Calculated properties

Q: What does PBE+D3(BJ) give for As substituting for Se (site 2 of 2) in Cd3S2Se [P3m1] (1 in 6) (remark: doubtful: the moment doesn't fit the electron count, so bands are partly filled on this k-mesh)?
A: The net spin moment of the cell is 0.556 μB and the largest spin moment on one atom is 0.264 μB.

Task: estimate the PBE result for the (100) face of C54 TiGe2 (d_slab = 7.4 Å) (remark: doubtful: it includes the strain energy of another functional's geometry).
Answer: surface energy 1.54 J/m²

Task: estimate the PBE result for PbCd5SeS4Te [Cm, No. 8].
Answer: hole mass (harmonic mean over directions) 1.845 m_e and energy of mixing from PbCd5Se5Te and PbCd5S5Te in the Cm structure 2.219 meV/atom

Q: What does r2SCAN give for the (10-10) face of Al2GaB3N3P3 [P31m, No. 157] (d_slab = 4.8 Å) (remark: doubtful: it includes the strain energy of another functional's geometry)?
A: The surface energy is 1.51 J/m².

Q: What does PBE give for the V_O^0 defect (site 5 of 5) in CaGe2O5 [P-1, No. 2] (32-atom host supercell)?
A: The mean outward shift of the defect site's first shell of neighbours is -0.094 Å and the largest shift of a host atom is 0.323 Å.

Task: estimate the PBEsol result for the Al_Ga defect (site 1 of 2) in TiAl3-type TaGa3 (1 out of 27).
Answer: lattice constant a 3.794 Å, lattice constant c 8.648 Å, mean distance from the doped site to its 12 nearest neighbours 2.809 Å and change in volume per atom -0.024 %

Q: What does HSEsol give for a neutral Ge vacancy (4-fold site) in Ge4SnSiN8 [R3m] (28-atom cell) (remark: doubtful: the moment doesn't fit the electron count, so bands are partly filled on this k-mesh)?
A: The theoretical widest gap near the Fermi level is 1.771 eV, the theoretical gap between filled and empty levels is 0.000 eV, the net spin moment of the cell is 1.5 μB and the largest spin moment on one atom is 0.582 μB.

Q: What does MACE-MPA-0 (machine-learned potential) give for the (0001) face of Mo3TlSe3 [P63/m, No. 176] (d_slab = 6.7 Å)?
A: The surface energy is 0.71 J/m².

Q: What does PBEsol give for the (110) face of Ni3In2Bi2 [C2/m, No. 12] (d_slab = 4.0 Å)?
A: The work function is 3.98 eV.

Q: What does PBEsol give for a nanosheet of VSnSeS3?
A: The spin polarisation near the Fermi level is 37.79 % and the largest spin moment on one atom is 0.694 μB.

Task: estimate the PBEsol result for the (11-20) face of AlGa2As3 [P3m1, No. 156] (d_slab = 4.0 Å).
Answer: ionization energy 5.39 eV

Q: What does PBEsol give for BaPbZrNbO6 [I4/mmm] (remark: doubtful: the cell and its end members may not have kept one structure)?
A: The energy of mixing from BaPbNb2O6 and BaPbZr2O6 in the P4/mmm structure is 14.33 meV/atom.

Task: estimate the PET-OMat-S (machine-learned potential) result for the V_Zn^0 defect (site 1 of 3) in ordered Mg0.4Zn0.6O [R3m, No. 160] (pure-element reservoirs, 30-atom supercell).
Answer: formation energy 5.40 eV

Q: What does PBEsol give for the (11-20) face of V2AlC MAX phase (d_slab = 4.3 Å)?
A: The surface energy is 2.99 J/m².

Q: What does PBE give for the (110) surface of ZrTiSi4 [F222] (6.4 Å film) (remark: doubtful: it includes the strain energy of another functional's geometry)?
A: The surface energy is 2.10 J/m².

Task: estimate the PBE+D3(BJ) result for a nanosheet of ordered W0.5Mo0.5S2 [Cm, No. 8] (layer number N = 1).
Answer: mean distance to the nearest neighbour 2.405 Å, height between the outermost atoms 3.143 Å, lattice constant a 3.156 Å and lattice constant b 5.467 Å